[r2SCAN] SiC (polytype 4H, P63mc) with 7.6×10²⁰ cm⁻³ of Ti impurities at 1.56% occupancy of the Si sublattice, periodic array of neutral dopants, site beside 4 C (quasi-cubic), at the undoped r2SCAN lattice, site symmetry 3m (remark: not checked against measurements; another form is close in energy, and other methods may prefer it): mean nearest-neighbor distance of Ti = 2.005 Å, shortest nearest-neighbor distance of Ti = 1.999 Å, longest nearest-neighbor distance of Ti = 2.024 Å, displacement of Ti from the lattice site = 0.05 Å, mean nearest-neighbor distance of the replaced atom in the undoped host = 1.885 Å, mean linear lattice strain if the cell were freed = 0.136 %
[r2SCAN+rVV10] 2H-WSe₂ (P63/mmc) with 12.5% of the W atoms replaced by Ti (2.0×10²¹ cm⁻³), bulk layered crystal, ordered array of neutral dopants, lattice fixed at undoped r2SCAN+rVV10, site symmetry -6m2 (remark: not checked against measurements): mean nearest-neighbor distance of Ti = 2.517 Å, displacement of Ti from the lattice site = 0.00 Å, mean nearest-neighbor distance of the replaced atom in the undoped host = 2.533 Å